DFT results

La,Ge-codoped polar orthorhombic (Pca2_1) Hf<sub>0.5</sub>Zr<sub>0.5</sub>O<sub>2</sub> with La on 6.25% and Ge on 3.12% of the cation sites and compensating vacancies on 1.56% of the O sites (cell and ions relaxed to zero stress, single Zr<sub>15</sub>Hf<sub>14</sub>La<sub>2</sub>GeO<sub>63</sub> SQS cell) was studied in r2SCAN+rVV10 (remark: not checked against measurements), where its calculated band gap (counting any defect levels) equals 3.75 eV.
Interstitial N in Rh2Si [Pnma] was studied in r2SCAN + defect scattering theory (remark: not checked against measurements), where its residual resistivity in the dilute limit (averaged over directions) equals 41.8 μΩ cm per at.%, its residual resistivity in the dilute limit (along a) equals 39.5 μΩ cm per at.%, its residual resistivity in the dilute limit (along b) equals 50.1 μΩ cm per at.% and its residual resistivity in the dilute limit (along c) equals 35.9 μΩ cm per at.%.
Within PBEsol on rescaled r2SCAN geometries, a neutral Si monovacancy (V<sub>Si</sub>) in rhodium silicide [No. 62] (Δμ_Si = 0 relative to the pure element) (remark: not checked against measurements) is found to have a formation energy of 3.27 eV.
Within r2SCAN, m-HfO<sub>2</sub> (space group P21/c) with substitutional V at 6.25% of cation sites and N at 3.12% of anion sites (cell and ions relaxed to zero stress, single Hf<sub>30</sub>V<sub>2</sub>O<sub>62</sub>N<sub>2</sub> SQS cell) (remark: not checked against measurements) is found to have a mean optical permittivity of 4.75.